Simulation summary

Task: estimate the r2SCAN result for orthorhombic Hf2Rh3Pt3 (Pmmm).
Answer: average Bader volume per Hf atom 11.5 Å^3, average Bader volume per Rh atom 15.7 Å^3 and average Bader volume per Pt atom 17.9 Å^3

Q: What does r2SCAN give for orthorhombic RbPdH (Cmcm)?
A: The average Bader volume per Rb atom is 30.8 Å^3, the average Bader volume per Pd atom is 32.5 Å^3 and the average Bader volume per H atom is 9.0 Å^3.

Q: What does r2SCAN give for cubic Tb3Rh4Ge13 (Pm-3n)?
A: The average Bader volume per Tb atom is 16.2 Å^3, the average Bader volume per Rh atom is 18.1 Å^3 and the average Bader volume per Ge atom is 18.4 Å^3.

Task: estimate the r2SCAN result for BaTaVO6 (P3).
Answer: average Bader volume per Ba atom 25.4 Å^3, average Bader volume per Ta atom 9.4 Å^3, average Bader volume per V atom 6.4 Å^3 and average Bader volume per O atom 15.3 Å^3

Q: What does r2SCAN give for orthorhombic Dy2NiSn6 (Cmmm)?
A: The average Bader volume per Dy atom is 18.4 Å^3, the average Bader volume per Ni atom is 15.0 Å^3 and the average Bader volume per Sn atom is 27.4 Å^3.

Task: estimate the r²SCAN+U result for monoclinic Tl2CdUBr8 (P2/m).
Answer: average Bader volume per Tl atom 33.6 Å^3, average Bader volume per Cd atom 19.0 Å^3, average Bader volume per U atom 20.4 Å^3 and average Bader volume per Br atom 40.8 Å^3

Q: What does r2SCAN give for tetragonal RhPt7Bi2Sb2 (I4/mmm)?
A: The average Bader volume per Rh atom is 13.8 Å^3, the average Bader volume per Pt atom is 20.0 Å^3, the average Bader volume per Bi atom is 24.3 Å^3 and the average Bader volume per Sb atom is 23.6 Å^3.

Q: What does r2SCAN give for orthorhombic WMo2MnB4 (Amm2)?
A: The average Bader volume per W atom is 12.9 Å^3, the average Bader volume per Mo atom is 12.5 Å^3, the average Bader volume per Mn atom is 9.4 Å^3 and the average Bader volume per B atom is 8.1 Å^3.